Computed values

compound & space group & case & method & result \\
\hline
hexagonal Ge$_2$SiTa$_3$V$_3$ & P$\bar{6}$2m & - & DFT-LDA & magnetization M 0.19 μB per atom \\
triclinic Ge$_2$Si$_2$Y$_3$ & P$\bar{1}$ & - & GGA-PBEsol & cell volume per atom 20.5 A^3/atom \\
orthorhombic SrAl$_2$S$_4$ (strontium thioaluminate) & Cccm & Sn-on-Al substitution, substitution level 1/12 & PET-OMat-S+D3(BJ) (machine-learned potential) & substitution energy E$_{sub}$ 2.71 eV \\
Ruddlesden-Popper barium orthostannate & I4/mmm & Rb-on-Ba substitution, substitution level 1/10 & r2SCAN+D3(BJ)-ATM & substitution energy E$_{sub}$ 4.72 eV \\
monoclinic ordered GeS$_{0.375}$Se$_{0.5}$Te$_{0.125}$ & Pm & - & optB86b-vdW & computed maximum bandgap in the neighbourhood of the Fermi energy 0.859 eV; computed HOMO-LUMO energy gap ΔE$_{HL}$ 0.859 eV \\
monoclinic Au$_3$GaSn (0 1 0) surface & P2$_1$/m & thickness t = 6.3 Å & r²SCAN & vacuum work function 4.60 eV \\
triclinic CsH$_5$O$_8$P$_2$ & P$\bar{1}$ & neutral O vacancy (site 8 of 8), simulation box of 32 atoms & GW (G0W0 from PBE) & computed maximum bandgap in the neighbourhood of the Fermi energy 8.601 eV; computed HOMO-LUMO energy gap ΔE$_{HL}$ 8.601 eV \\
hexagonal GeInN$_2$Ti$_4$ (11$\bar{2}$0) surface & P$\bar{6}$m2 & thickness t = 7.6 Å & HSE & density of states within about 0.2 eV of the Fermi energy 0.373 states/eV per atom \\